Calculated properties

compound & symmetry & case & method & remark & result & measured \\
\hline
K3FeO3 & C2/m & - & r2SCANh & - & computed direct gap E$_{g}$^dir 3.28 eV; density ρ 2.96 g/cm^3; energy relative to competing phases 10 meV per atom & - \\
Pd$_{3}$CaO$_{4}$ & Pm$\bar{3}$n & - & r²SCAN & - & ΔE$_{f}$ -1.36 eV per atom & - \\
IrMnLiH$_{6}$ & Cm & - & r²SCAN & - & cell volume per atom 8.0 Å³/atom & - \\
GaGeAs & Imm2 & - & r2SCAN+rVV10 & - & ΔE$_{f}$ -0.24 eV per atom & - \\
GaGeO3 & P-31m & - & G0W0@r2SCAN & - & computed difference between the direct and fundamental G0W0 band gaps without excitonic effects 0.07 eV & - \\
In3AlN4 & Cm & - & HSE06, with r2SCAN's spin-orbit correction & - & computed energy gap of the cell's light-absorbing material 1.42 eV & - \\
AlCo$_{2}$Ge (111) surface & Fm$\bar{3}$m & - & r²SCAN & - & surface formation energy 1.85 J m⁻² & - \\
HfBa$_{2}$O$_{4}$ & I4/mmm & - & r²SCAN & - & compression modulus 120 GPa & - \\
Fe2ReAl & Fm-3m & (331) surface & r²SCAN & - & WF 4.52 eV & - \\
ScSb$_{3}$Te$_{6}$ & P2$_{1}$/m & - & HSE06 & - & computed direct gap E$_{g}$^dir 0.70 eV & - \\
Si$_{2}$ON$_{2}$ & Cmc2$_{1}$ & - & r²SCAN & - & compression modulus 136 GPa & - \\
popovite (Cu$_{5}$O$_{10}$As$_{2}$) & - & - & r2SCAN+U & - & cell volume per atom 11.6 Å³/atom & - \\
Sc4Rh7Ge6 & Im-3m & (211) surface & r²SCAN & - & surface formation energy 1.78 J m⁻² & - \\
ordered K$_{0.8}$Na$_{0.2}$Cl & R$\bar{3}$m & - & HSE06 & - & computed band gap E$_{g}$ 6.51 eV & - \\
A15 Cr$_{3}$Ge & - & - & PBEsol & - & ΔE$_{f}$ -0.17 eV per atom & - \\
NaMgF3 & Pm-3m & - & HSE06 & - & computed band gap E$_{g}$ 8.41 eV & - \\
PbK$_{2}$Cl$_{4}$ & Pbam & - & r²SCAN & - & cell volume per atom 31.5 Å³/atom & - \\
AlFe$_{4}$Si$_{3}$ & R3 & - & r²SCAN & - & rigidity modulus 117 GPa; tensile modulus 289 GPa & - \\
Ga$_{2}$Mn (111) surface & P$\bar{1}$ & - & r²SCAN & - & WF 4.52 eV & - \\
Pd$_{2}$SrSb$_{2}$ (111) surface & P4/nmm & - & r²SCAN & - & WF 4.03 eV & - \\
Pd$_{4}$Mn & I4/m & - & r²SCAN & - & density ρ 10.71 g/cm^3; energy relative to competing phases 9 meV per atom; cohesive energy E$_{c}$ 4.22 eV per atom; density of states at the Fermi level 0.97 per eV per atom & - \\
Al$_{8}$Cr$_{4}$Nd & I4/mmm & - & r²SCAN & 4f moments left out & net spin moment 0.00 μB/atom & - \\
UCaNa$_{4}$O$_{6}$ & Fdd2 & - & r²SCAN & - & ΔE$_{f}$ -2.66 eV per atom & - \\
SrBa$_{2}$TeO$_{6}$ & R$\bar{3}$ & - & diffusion Monte Carlo on cohesion (with LDA's fixed nodes) & - & DMC cohesive energy 4.91 eV per atom & - \\
gamma-Nb4N3 & I4/mmm & - & PBEsol & - & net spin moment 0.00 μB/atom & - \\
wurtzite AlN & P63mc & - & the RPA on formation and cohesion (on r2SCAN's orbitals) & - & cohesive energy E$_{coh}$ from ACFDT-RPA 5.61 eV per atom; formation energy E$_{f}$ at the RPA level -1.61 eV per atom & cohesive energy = 5.76 eV per atom (heats of formation), formation enthalpy = -76.1 kcal/mol (298 K, dissociation pressure) \\
TlTi$_{3}$C & Pm$\bar{3}$m & - & r²SCAN & - & computed band gap E$_{g}$ 0.00 eV & - \\
Ruddlesden-Popper ZrSr$_{2}$O$_{4}$ & I4/mmm & - & diffusion Monte Carlo on cohesion (with LDA's fixed nodes) & - & DMC cohesive energy 6.33 eV per atom & - \\
BiScTe3 & R3m & - & r2SCAN+rVV10 & - & density ρ 6.55 g/cm^3; energy relative to competing phases 23 meV per atom; cohesive energy E$_{c}$ 3.69 eV per atom & - \\
Ga$_{3}$Cu$_{3}$SiSe$_{8}$ & P$\bar{4}$ & - & r²SCAN & - & compression modulus 58 GPa & - \\
Ti2Cu & I4/mmm & (110) surface & r²SCAN & - & WF 4.01 eV & - \\
MgTi & Cmme & - & r²SCAN & - & density ρ 3.08 g/cm^3; energy relative to competing phases 28 meV per atom; cohesive energy E$_{c}$ 3.17 eV per atom; density of states at the Fermi level 0.50 per eV per atom & - \\